Calculated properties

GGA-PBEsol run on barium strontium tantalum oxide (Ba2SrTaO6) [C2/m] finished: lowest zone-center optical phonon frequency (negative if imaginary) = 58.59 1/cm
r²SCAN run on MnFe2Si [Fm-3m], As substituting for Fe, 1 in 16 (remark: doubtful: the cells may be in different spin or electronic states, so their differences needn't come from the stated change) finished: density of states within about 0.4 eV of the Fermi energy = 0.691 states/eV per atom, spin polarization ratio near the Fermi energy = 67.11 %, total spin moment ms of the cell = 27.01 μB, largest atomic spin magnetic moment = 2.833 μB
r²SCAN run on Ti5In [Amm2], (010) surface, 7.3 Å film finished: mean nearest-neighbour distance = 2.721 Å, geometric slab thickness excluding atomic radii = 6.120 Å, shortest interatomic distance d_min = 2.643 Å
LDA run on Ru-Co-Al compound RuCo2Al3 [P4/mmm] (remark: doubtful: it includes the strain energy of another functional's geometry) finished: heat of formation = -0.65 eV atom⁻¹